DFT results

| compound | space group | case | functional | remark | net spin moment [Bohr magnetons per atom] | measured |
|---|---|---|---|---|---|---|
| BaCrS2 | P4/nmm, No. 129 | under biaxial strain of +3% in the (001) plane | r2SCAN | - | 1.00 | - |
| alpha-Co | P63/mmc, No. 194 | - | PBEsol | - | 1.57 | saturation moment per atom = 1.72 μB (from saturation magnetisation) |
| B2 MnNi | - | under biaxial strain of +0.5% in the (001) plane | OFR2 | - | 2.23 | - |
| CeLi3Sb2 | P-3m1, No. 164 | sheared by +1.2% between the [11-20] and [1-100] axes | PBEsol | - | 0.16 | - |
| MnPtRhTa | Pmmm, No. 47 | ferromagnetic alignment | rMS-RPBEl | - | 0.70 | - |
| As3MnPt4Y2 | P-4m2, No. 115 | - | LDA | - | 0.40 | - |
| Ag2AuCoIn2 | P3m1, No. 156 | - | r2SCAN | - | 0.31 | - |
| O6Pb2RuTa | P4/mmm, No. 123 | pressure: 15 GPa | r2SCAN | - | 0.10 | - |
| Magnéli phase O17V9 | - | +1.5% biaxial (001) strain at constant perpendicular cell length | r2SCAN-L | - | 0.42 | - |
| Cr2NiSn3 | Cmmm, No. 65 | - | PBEsol | - | 0.83 | - |
| Co2MnZn3 | Cmmm, No. 65 | under biaxial strain of +1% in the (001) plane | MS0 | - | 1.09 | - |
| InMn4NiSe8 | F-43m | - | r2SCAN | doubtful | 1.07 | - |